Simulation summary

PET-OMAD-S (machine-learned potential) run on IrAg2Sc3 (P-3m1) finished: bulk modulus = 113 GPa
HSE run on AgCuMgSiSe4 (I-4) finished: highest zone-centre vibration of the computed cell = 418.1 cm⁻¹, energy of mixing from MgCu2SiSe4 and MgAg2SiSe4 in the I-42m structure = 4.506 meV/atom
GGA-PBEsol run on HfCs2Cl4Br2 (I4/mmm) finished: volume = 32 Å³ per atom
vdW-DF3-opt2 run on SnGePb (P3m1) finished: volume = 33 Å³ per atom
PET-OMAD-S (machine-learned potential) run on NbScO4 (I41/amd) (remark: without LO-TO splitting) finished: top optical phonon = 909 cm⁻¹
r²SCAN run on Ag2CaGe2 (I4/mmm), at the lattice parameters of CaNi2Ge2 finished: mean distance to the nearest neighbour = 2.478 Å, mean distance from the Ag site to its 4 nearest neighbours = 2.458 Å
rigid-ion Morse (force field) run on SrTiSi2O7 (Cmcm), +0.75% uniaxial strain along [001] finished: volume = 12 Å³ per atom
PET-MAD-S 1.6 (machine-learned potential) run on CsCl-type FeSi, biaxial ε∥ = -2%, (111) plane finished: energy relative to the unstrained cell = 13.74 meV/atom, mean in-plane stress, positive in tension = -11.34 GPa